LC-ωPBE-D3(BJ)/SMD//B3LYP-D4 gives the aqueous cleavage of the Si-N bond of Si(NHSiH3)2(OH)-NHSiH3 (a cluster model of silicon nitride) by water (helped by H3PO4) (3 further explicit waters, etchant at 1 mol/L, associative path) (remark: this method missed its lab check; the vibrations don't confirm a saddle) a ΔG of TS5 (Si–O cleavage) vs. separated reactants at 25 °C of 43.9 kJ mol⁻¹.
ωB97M-V/C-PCM//B3LYP-D4 predicts that aqueous-phase HF2⁻ attack cleaving the Si–O linkage of a SiF3-OAs(OH)2 cluster representing arsenic-doped oxide (with 3 extra explicit water molecules and 1 M etchant, via an associative route) (remark: this method missed its lab check; in ωB97M-V/SMD it lies below a neighboring minimum, so is no barrier from that side) has a relative Gibbs free energy of TS5 (3 H transfers, 25 °C, separated reactants = 0) of -22.4 kJ mol⁻¹.
PBE0-D3(BJ)/SMD//B3LYP-D4 gives aqueous-phase Si–N bond breaking by HF in silicon nitride modeled by the Si(NH2)2F-NHSiH3 cluster (with 2 extra explicit water molecules and 1 M etchant, via an associative route) (remark: this method missed its lab check; the vibrations don't confirm a saddle) a ΔG of TS5 (Si–N cleavage) vs. separated reactants at 25 °C of -27.2 kJ mol⁻¹.